First-principles data

KAlF4 in I-4m2, (100) surface, 18.3 Å film by r2SCAN+rVV10 => surface energy 0.3 J/m2
Li2TaSbN4 in C2/m, (010) surface, 6.1 Å film by PET-OMAD-S (machine-learned potential) => surface energy 1.8 J/m2